DFT results

tetragonal LaCuOS (lanthanum copper oxysulfide) [No. 129] by AM05 (remark: without LO-TO splitting) → ω$_{max}$(Γ) 464 cm-1
cubic RuCoAl$_{2}$ [No. 225] by PBEsol (remark: without LO-TO splitting) → ω$_{max}$(Γ) 357 cm-1